First-principles data

Formula  Symmetry  Functional  Interband ε2 (0.5 eV)  Interband ε2 (0.75 eV)  Interband ε2 (1 eV)  Interband ε2 (1.25 eV)  Interband ε2 (1.5 eV)  Interband ε2 (2 eV)
Mg5Pd2Ga5 intermetallic  C2/m  DFT-r2SCAN  76  62  51  43  31  21